With DFT (r2SCAN), we obtain for Ba2W2N5 (space group P21/c) a formation energy of -0.91 eV/atom. With DFT (r2SCAN), we obtain for CeIrPH (space group P4/nmm) a formation energy of -1.01 eV/atom. With r2SCANh, we obtain for In2GeSe4 (space group C2/m) a formation energy of -0.51 eV/atom. With hybrid DFT (HSE06), we obtain for Mg6GeO8 (space group Fm-3m) a formation energy of -2.61 eV/atom. With DFT (r2SCAN), we obtain for Ta2ZrC2 (space group Immm) a formation energy of -0.76 eV/atom. With DFT (r2SCAN), we obtain for ErNi3Al9 (space group R32) a formation energy of -0.56 eV/atom. With DFT (r2SCAN), we obtain for Gd2TeO6 (space group P212121) a formation energy of -2.72 eV/atom. With DFT (r2SCAN), we obtain for Sm2GaGe (space group P21/m) a formation energy of -0.90 eV/atom. With r2SCAN+rVV10, we obtain for La2RuIn8 (space group P4/mmm) a formation energy of -0.50 eV/atom. With DFT (r2SCAN), we obtain for PdZr15Si16 (space group C2) a formation energy of -0.90 eV/atom. Calculations on Hf2N2S (space group P-3m1) with r2SCAN+rVV10 yield a formation energy of -2.04 eV/atom. Calculations on Zr7Ca2O16 (space group R-3) with DFT (r2SCAN) yield a formation energy of -3.69 eV/atom. Calculations on Cs2GeTe3 (space group Cmc21) with r2SCAN+rVV10 yield a formation energy of -0.68 eV/atom. Calculations on BiLaSb (space group P4/nmm) with r2SCAN+rVV10 yield a formation energy of -0.82 eV/atom. Calculations on Y5S4 (space group I4/m) with DFT (PBEsol) yield a formation energy of -1.91 eV/atom. With r2SCAN+U, we obtain for h-MnLiBO3 a formation energy of -2.44 eV/atom. With DFT (r2SCAN), we obtain for GaCu2Ba2 (space group R-3m) a formation energy of -0.19 eV/atom. Calculations on BiO2 (space group C2/c) with optB86b-vdW yield a formation energy of -1.13 eV/atom. With r2SCAN+rVV10, we obtain for Cu5(NH3)4(CN)6 (space group P21/c) a formation energy of -0.03 eV/atom. With r2SCAN+rVV10, we obtain for SnGaLiSe4 (space group I-4) a formation energy of -0.76 eV/atom. With r2SCAN+rVV10, we obtain for SnCs2Se3 (space group C2/m) a formation energy of -1.11 eV/atom. Calculations on Ba4Bi3MgO12 (space group Im-3m) with hybrid DFT (HSE06) yield a formation energy of -1.90 eV/atom. With DFT (r2SCAN), we obtain for ThCr2Si2-type Ni2CeAs2 a formation energy of -0.86 eV/atom. With r2SCAN+rVV10, we obtain for ZnAuLaAs2 (space group Cm) a formation energy of -0.81 eV/atom.